First-principles data

r2SCAN+rVV10//rev-vdW-DF2 predicts that RuH₂(PF₃)₄* dissociation into RuH₂(PF₃)₃* and PF₃* on Ru(0001) with 5.7 preadsorbed CO per nm² (cell cross-section 1.59 nm^2) (remark: this method puts whole depositions too far uphill; it may split as it lands) has a reaction energy E_rxn, non-interacting separate adsorbates of -1.61 eV.
optB88-vdW//r2SCAN+rVV10 gives the reaction SiMe3(NHSiMe3) → C6H18NSi2* + H* (by C-H scission; SiMe3(NHSiMe3) = hexamethyldisilazane) on bare (110) face of molybdenum (simulation cell cross-section 1.12 nm²) (remark: not checked against measurements) a reaction energy to the adsorbed products relative to the separated reactants (annealed surface) of -1.89 eV.
HSE06-D3(BJ)//r2SCAN+rVV10 gives the reaction [C2H3O2]* + WCl5 → Cl* + [C2H3O2]WCl4 at a full inhibitor layer of acetic acid (bound by AcOH + OH* → C2H3O2* + H2O; 3.4 per nm²) on amorphous SiO2 with 4.1 OH per nm² (1.45 nm² cell) (remark: not checked against measurements; one patch of a glass that a learned potential made; the slab has a lower form) a reaction energy before product desorption, relative to the separated reactants of -1.04 eV and a reaction energy from the separated reactants to the separated products of -0.11 eV.